DFT results

| Formula | Symmetry | System | Method | Remark | Result | expt. |
|---|---|---|---|---|---|---|
| AuBi2 | - | (111)-oriented film, thickness of about 8 Å, with substitution of the outermost Bi by Sn | r2SCAN+rVV10 | - | work function φ 4.2 eV | - |
| Zn2PI | P3m1, trigonal | (11-20)-oriented surface, t_film = 8.1 Å | HSE06@PBE | - | valence band maximum below the vacuum level 5.9 eV | - |
| CaF2 | Fm-3m, cubic | (1 1 1)-oriented surface, t_film = 6.2 Å | PBE | doubtful: it includes the strain energy of another functional's geometry | E_surf 0.3 J/m^2 | surface energy 0.45 J/m² (single crystal, (111) face, low temperature, cleavage) |
| Nb2CoCuSn2 | P3m1 | (11-20) surface, 4.3 Å film | PBEsol | - | mean NN distance 2.582 Å; vertical distance between the film's topmost and bottommost nuclei 3.173 Å; shortest interatomic distance 2.459 Å | - |
| WC-type NbN | P-6m2, hexagonal | (11-20)-oriented surface, t_film = 4.4 Å | PBEsol | - | mean NN distance 2.099 Å; vertical distance between the film's topmost and bottommost nuclei 2.755 Å; shortest interatomic distance 2.055 Å | - |
| Ag2CuSn | Pmmn, orthorhombic | (1 0 0)-oriented surface, t_film = 9.4 Å | PBE | - | E_surf 0.6 J/m^2 | - |
| ZnSe | - | (11-20)-oriented film, thickness of about 8 Å, with substitution of the outermost Se by Te | r2SCAN+D4+SOC | - | calculated lowest direct bandgap 2.493 eV | - |
| perovskite BaZrS3 | Pnma | (100) surface, 14.2 Å film | r2SCAN | - | valence band maximum below the vacuum level 6.1 eV | - |